cubic SbTe3 in Im-3m / r2SCAN+rVV10 / net magnetization: 0.00 Bohr magnetons per atom
tetragonal Bi2Sb in I4/mmm / r2SCAN+rVV10 / net magnetization: 0.00 Bohr magnetons per atom
tetragonal GaBa2N2 in I4/mmm / optB86b-vdW / net magnetization: 0.00 Bohr magnetons per atom
orthorhombic V3Ir2CrO12 in Imm2 / r2SCAN+U / net magnetization: 0.00 Bohr magnetons per atom